{"compound": "tungsten carbide (WC)", "space_group": "No. 187", "system": "copper-for-tungsten substitution (Cu_W)", "method": "PBEsol on r²SCAN geometries", "remark": "not checked against measurements", "solution energy (against bulk Cu and bulk W) [eV]": 4.66}
{"compound": "non-crystalline In–Ga–Zn oxide with [In]:[Ga]:[Zn] = 2:1:2", "system": "O atom (bonded to 2 In, 1 Ga and 1 Zn; 2.87 Å from the defect) at interstitial H (charge +1; as a hydroxyl; nearest metals Ga at 2.3 Å, Zn at 2.5 Å, In at 2.5 Å, Ga at 2.6 Å and Zn at 2.9 Å)", "method": "HSE06 on r²SCAN geometries", "remark": "such values missed their lab check; a learned potential made the glass", "quadrupole coupling C_Q of ¹⁷O [MHz]": 2.82}
{"compound": "product complex for the gas-phase ligand-exchange reaction BCl3 + Al(CH3)3 → BCl2CH3 + Al(CH3)2Cl", "system": "singlet spin state", "method": "r²SCAN-D4//ωB97X-D3(BJ)", "remark": "not checked against measurements", "enthalpy at 298 K relative to the separated reactants [kJ/mol]": -156.2}
{"compound": "the third transition state in the aqueous cleavage of the Si-N bond of Si(OH)3-NH2 (a cluster model of silicon nitride) by F⁻", "system": "2 further explicit waters, etchant at 1 mol/L, associative path; at this point: H transfer", "method": "B3LYP-D4/C-PCM", "Si-N distance (bond to the leaving group) [Å]": 1.994, "magnitude of the imaginary frequency [cm-1]": 774}
{"compound": "monoclinic hafnia", "space_group": "No. 14", "system": "hafnium interstitial (Hf_i), total spin moment of 1 μB in the +1 charge state and 0 μB in the 0 charge state, with a metastable structure in the +1 charge state", "method": "HISS", "remark": "such barriers missed their lab check, and real ones can be far lower", "classical capture barrier from the configuration-coordinate curves (electron capture at charge +1) [eV]": 0.06, "Marcus capture barrier (electron capture at charge +1) [eV]": 0.04}
{"compound": "Zr2Al4C5", "space_group": "R-3m", "system": "r2SCAN structure", "method": "r²SCAN + spin-orbit coupling + Boltzmann transport with a constant mean free path", "remark": "not checked against measurements", "transverse orbital magnetoresistance Δρ/ρ (averaged over three axes, with field times mean free path at 100 T nm) [%]": 1.6, "transverse orbital magnetoresistance Δρ/ρ (averaged over three axes, with field times mean free path at 1000 T nm) [%]": 55, "longitudinal orbital magnetoresistance Δρ/ρ (averaged over three axes, with field times mean free path at 100 T nm) [%]": 0.61, "longitudinal orbital magnetoresistance Δρ/ρ (averaged over three axes, with field times mean free path at 1000 T nm) [%]": 11}
{"compound": "elementary step CH3OH* → CH3O* + H* on Cl-covered Rh(111) with 6.0 preadsorbed Cl atoms per nm²", "system": "1.01 nm² surface supercell", "method": "r²SCAN+rVV10//rev-vdW-DF2", "remark": "the same calculation in rev-vdW-DF2 missed its lab check on clean surfaces' barriers; the slab's lower magnetic state isn't used", "activation barrier from the adsorbed reactant [eV]": 1.17, "reverse activation barrier from the separately adsorbed products [eV]": 0.68, "energy of the transition state relative to the gas-phase reactant [eV]": 0.21, "energy of the transition state less that on the clean surface, both relative to the gas [eV]": 0.18}
{"compound": "polar orthorhombic Pca2₁ HfO2 with La on an Hf site paired with a vacant O site at the 180° domain wall on (010)", "system": "Pbca-like wall with tetragonal mode reversed and polar layers in registry, q = +1, defect pair at (0, 0, 0) and (-0.25, -0.25, -0.25) in the nonpolar parent cell, 3-fold coordinated O site, one pair per 53 Å² of wall, wall motion with O passing through the cation plane", "method": "LDA on r²SCAN+rVV10 geometries", "remark": "not checked against measurements; the defect changes its form as the wall passes; a layer can be half reversed, so the wall's places are only nominal; uncorrected for its images' field, which can attract the wall", "barrier for the wall to step through the defect (easier direction) [eV]": 0.634, "barrier for the wall to step through the defect (harder direction) [eV]": 1.777, "highest overall climb for the wall to pass the defect (easier direction) [eV]": 0.929, "highest overall climb for the wall to pass the defect (harder direction) [eV]": 2.076}